With r2SCAN, we obtain for Zr substituting for Co in C15 NbCo2 (space group Fd-3m) (6.25% Zr) a cell parameter a of 6.769 angstrom, a mean dopant-site bond length (CN = 6) of 2.453 angstrom and a relative change in mean atomic volume of 4.299 %.